DFT results

Compound  Case  Method  Remark  O 1s binding energy shift without final-state effects, relative to the O average in the defect-free film [eV]  O 1s BE shift (initial state only, same atom, defective minus pristine) [eV]
amorphous form of InGaZnO4  O atom (bonded to 3 In; 3.25 Å from the defect) at an O vacancy (charge 0; the missing O was bonded to 3 In and 1 Ga; nearest metals Ga at 1.8 Å, In at 2.0 Å, In at 2.3 Å, In at 2.6 Å and Ga at 3.6 Å)  DFT-r2SCAN  not checked against measurements; a learned potential made the glass; it may ionize in a larger cell; with the core hole its sign may differ  -0.60  -0.04